{"compound": "Mo2S4SeTeW", "system": "2D slab", "method": "rSCAN", "remark": "doubtful", "ionization potential [eV]": 5.45}
{"compound": "LaNaO2", "space_group": "I4_1/amd", "system": "(110) surface, slab thickness = 5.1 Å", "method": "PBE+D3", "ionization potential [eV]": 2.91}
{"compound": "hexagonal CdTe", "system": "(10-10) surface, slab thickness = 8.1 Å", "method": "PW91", "ionization potential [eV]": 5.32, "lab value": "CdTe (F-43m): ionisation energy = 5.9 eV (photoemission threshold)"}
{"compound": "zinc-blende GeSi", "space_group": "F-43m", "system": "(110) surface, 9.9 Å thick hydrogen-passivated film", "method": "PBE", "ionization potential [eV]": 4.53}
{"compound": "SbBr3", "space_group": "C2/m", "system": "sheet, 1 layer", "method": "r2SCAN", "ionization potential [eV]": 6.90}
{"compound": "MgO", "space_group": "P4_2/mnm", "system": "(100) surface, slab thickness = 13.9 Å", "method": "PBE", "ionization potential [eV]": 5.49, "lab value": "MgO (rock-salt, Fm-3m): ionisation energy = 6.7 eV ((100) face)"}
{"compound": "beta-AlGaO3", "system": "(001) surface, slab thickness = 22.0 Å", "method": "PBE+D3", "ionization potential [eV]": 6.81}
{"compound": "As2Ga5P3", "space_group": "R3m", "system": "(11-20) surface, slab thickness = 7.9 Å", "method": "PBE", "ionization potential [eV]": 5.20}